According to PET-OMAD-S+D3(BJ) (machine-learned potential), Cs2 F4 Sr1 (I4/mmm) (-0.5% biaxial strain in the (001) plane) has an average volume per atom of 22.5 Å^3/atom.

According to rVV10, ZnSbSe2S (P-1) has a bulk modulus K of 32 GPa.

According to hybrid DFT (HSE06), Y2GeO5 (Cmc21) (-1% biaxial strain in the (001) plane) has a computed energy band gap of 3.94 eV.

According to DFT (PBEsol), Cs2ZrBrCl5 (Cm) has an average volume per atom of 31.1 Å^3/atom.